## YAlO3 (R-3c), (11-20) surface, 10.6 Å film
r2SCAN meta-GGA results
computed VBM–CBM gap: 4.75 eV

## L12 TaCo$_3$ (Pm$\bar{3}$m, cubic), (111) facet, 6.2 Å film
DFT-LDA results
remark: doubtful: it includes the strain energy of another functional's geometry
surface energy per unit area: 3.25 J/m^2

## 15R-ZnS, (11$\bar{2}$0) facet, 5.8 Å film
DFT (PBE) results
ionisation energy: 6.15 eV
observed: ZnS (phase not stated): ionisation energy 7.5 eV (photothreshold)

## chalcopyrite CuGaSe$_2$, (110) facet, 4.0 Å film
DFT-LDA results
conduction band minimum below the vacuum level: 3.84 eV
observed: CuGaSe2 (I-42d): electron affinity 4 eV

## TaNbC (C2/m, monoclinic), phosphorus-on-carbon substitution (PC), under +1.5% of biaxial strain in the (11-20) plane, 1 in 8
DFT (PBEsol) results
remark: doubtful: it includes the strain energy of another functional's geometry
energy of substitution: 1.16 eV

## TaWS2Se2 (P3m1), neutral Ta vacancy, 24-atom cell, from the pure elements
rev-vdW-DF2 results
remark: doubtful: it includes the strain energy of another functional's geometry
formation energy E$_f$: 4.15 eV

## ordered CuIn$_{0.5}$Ga$_{0.5}$O$_2$ (P$\bar{3}$m1, trigonal), (10$\bar{1}$0) facet, 8.2 Å film
DFT (PBEsol) results
conduction band minimum below the vacuum level: 4.66 eV

## CaWO4 (I41/a), (001) surface, 5.8 Å film
DFT (PBEsol) results
ionisation energy: 7.37 eV

## ordered InSe$_{0.75}$S$_{0.25}$ (P3m1, trigonal), neutral selenium antisite on the indium site (SeIn) (site 3 of 4), 32-atom cell
PBE+D3 results
remark: doubtful: the moment doesn't fit the electron count, so bands are partly filled on this k-mesh
total spin moment m$_s$ of the cell: 0.773 μ_B
maximum local spin moment: 0.307 μ_B

## LiGeTaO$_5$ (C2/c, monoclinic), bismuth-on-germanium substitution (BiGe), 1 in 4
DFT (PBEsol) results
remark: doubtful
energy of substitution: 3.57 eV

## CrB-type NiB, (001) facet, 10.4 Å film
DFT (PBEsol) results
surface energy per unit area: 2.82 J/m^2

## ordered Sc$_{0.5}$In$_{0.5}$N (P4/mmm, tetragonal)
DFT (PBE) results
remark: doubtful
electron effective mass m*: 0.33 m_e

## rutile VO$_2$, (001) facet, 7.0 Å film
DFT-LDA results
N(E) within ~0.2 eV of E$_F$: 0.632 states/eV per atom
near-E$_F$ spin polarization: 21.81 %
maximum local spin moment: 0.432 μ_B

## Hf3SSe5 (R3)
rev-vdW-DF2 results
formation enthalpy: -1.41 eV/atom

## ordered Mg$_{0.5}$Hg$_{0.5}$Se$_{0.75}$Te$_{0.25}$ (P3m1, trigonal), bismuth-on-tellurium substitution (BiTe), 1 in 4
DFT (PBE) results
remark: doubtful: the moment doesn't fit the electron count, so bands are partly filled on this k-mesh
total spin moment m$_s$ of the cell: 0.667 μ_B
maximum local spin moment: 0.146 μ_B

## CsCdBr$_3$ (P6$_3$/mmc, hexagonal), (10$\bar{1}$0) facet, 13.2 Å film
DFT (PBE) results
ionisation energy: 5.84 eV